Calculated properties

C vacancy near the interface of SiO2 on 4H-SiC(1-100), interface 1, 5.6 Å deep in SiC (4H polytype), site with Si coordination number 4
functional: HSE06
remark: one site in one model; a metastable level; not converged with the cell's size; an unsure charge correction; this method missed its lab check
defect level (0/-2) above EV of 4H-SiC: 2.44 eV
defect level (-1/-2) above EV of 4H-SiC: 2.22 eV
thermodynamic charge-transition level ε(-1/-2) below the conduction-band minimum of 4H-SiC: 0.92 eV
-1/-2 trap level above the valence band edge of amorphous SiO₂: 4.37 eV
trap depth below the conduction band of amorphous SiO₂, -1/-2 transition: 3.10 eV
defect level (-2/-3) above EV of 4H-SiC: 2.37 eV

O vacancy near the Al₂O₃/4H-SiC(0001) interface, 4.8 Å into amorphous Al₂O₃ from interface 1 (Si face, (0001), of 4H-SiC), site bonded to 4 Al
functional: r2SCAN
remark: one site in one model; a metastable level in HSE06; the same calculation in HSE06 missed its lab check
defect level (+1/0) above EV of 4H-SiC: 1.12 eV